[r²SCAN+rVV10] wurtzite Al0.75Sc0.25N with substitutional Be (2.08% of cations) and substitutional O (2.08% of anions), cell and ions relaxed to zero stress, single Al35Sc12BeN47O SQS cell: ⟨u⟩ = 0.3905